compound & case & method & remark & result \\
\hline
clean GaP(110) & etch step *GaBr2 + Br2(g) → *GaBr2-Br + Br (on 1 P), where Br is shared with Ga (Br2 splitting its Br-Br bond; once the site has reacted with 2 Br2), 1.25 nm² cell & r2SCAN+rVV10 & not checked against measurements & E$_{ads}$ of the reactant (negative if bound) -0.89 eV; product energy minus the sum of the isolated reactant energies -2.80 eV \\
H-terminated Si$_{0.75}$Ge$_{0.25}$(001)-(2×1) apart from the reaction site & reaction Ge2H6(g) → GeH3* + GeH3* (dissociative adsorption) at the two atoms of one dimer (bare Si and bare Si), 2.41 nm² cell & r2SCAN+rVV10 & not checked against measurements; one random arrangement of the alloy & reactant adsorption energy (negative if bound) -0.51 eV; reaction energy for the lowest-energy site found, from separated reactants to product -2.67 eV \\
Si(110) with a monolayer of H (one on each outermost Si atom) & etch step H2O2(g) → H2O (near the surface, with no covalent bond to it) + O (on the site's own Si and its neighbour Si), with the surface's Si-Si (the named bond) parted (the first reaction of H2O2 near the Si-Si chain bond of (*Si)(*SiH)Si(OH)2; once the site has reacted with 1 H2O), 1.25 nm² cell & r2SCAN+rVV10 & not checked against measurements & E$_{ads}$ of the reactant (negative if bound) -0.62 eV; product energy minus the sum of the isolated reactant energies -5.58 eV \\
Ge(110) with a monolayer of H (one on each outermost Ge atom) & etch step (*Ge)(*GeH)2GeI + HI(g) → (*GeH)2GeI2 + *GeH (HI breaking the Ge-Ge back bond), 1.36 nm² cell & RPBE//r2SCAN+rVV10 & not checked against measurements & E$_{ads}$ of the reactant (negative if bound) 0.05 eV \\